rVV10 run on In2S2Se (space group R-3m), 2D slab, 1L finished: enthalpy of formation = -0.51 eV per atom
r2SCAN run on Fe-Co-Pd-Pt compound Fe5CoPd3Pt (space group Pmm2) finished: enthalpy of formation = -0.13 eV per atom
HSE06 run on Rb4K2AsBi (space group P3m1) finished: enthalpy of formation = -0.34 eV per atom
HSE06 run on CaLa2ZrO6 (space group R-3) finished: enthalpy of formation = -3.45 eV per atom
SevenNet-l3i5 (machine-learned potential) run on titanium nickel arsenide (TiNiAs) (space group Pnma) finished: enthalpy of formation = -0.81 eV per atom
optPBE-vdW run on Ba-Mg-Y compound Ba4Mg5Y (space group P4/mmm) (remark: doubtful: it includes the strain energy of another functional's geometry) finished: enthalpy of formation = -0.07 eV per atom
PBEsol run on cesium rhodium oxide (Cs4RhO4) (space group I4/m) (remark: not the ground state) finished: enthalpy of formation = -1.16 eV per atom
BEEF-vdW run on strontium tin oxide (Sr9Sn3O2) (space group P-3m1) (remark: doubtful: it includes the strain energy of another functional's geometry) finished: enthalpy of formation = -1.20 eV per atom